PET-OMat-S (machine-learned potential) gives the (010) surface of TiWO5 [Cm] (3.8 Å film) a surface energy of 0.44 J/m2.